Simulation summary

compound  space group  case  functional  remark  result
TaRu5Si4  P4/mmm  under 2 GPa pressure  HSE  -  D(E) averaged from about 0.2 eV below to about 0.2 eV above EF 0.292 states/eV per atom
Ti5Al2  C2/m  under 3 GPa pressure  GGA-PBEsol  -  V/N 15.8 Å³/atom
Mg2AuRh  Fm-3m  -  LDA  -  ΔHf -0.55 eV/atom
In4Al3GaO12  P-1  -  r2SCAN+rVV10  doubtful  hole effective mass (harmonic mean over directions) 2.736 m_0
Ta2CN  P3m1  -  GGA-PBEsol  without LO-TO splitting  maximum zone-center phonon frequency (no LO-TO splitting) 689 cm⁻¹
Zr3TaSi4Te4  I4mm  -  SCAN+rVV10  doubtful  excess enthalpy over a mechanical mixture of P4/nmm TaSiTe and P4/nmm ZrSiTe 10.68 meV atom⁻¹
SrZrO2S  P4mm  -  SevenNet-l3i5 (machine-learned potential)  -  K0 91 GPa
MgAsO3  R-3  -  r²SCAN  -  theoretical band gap 2.40 eV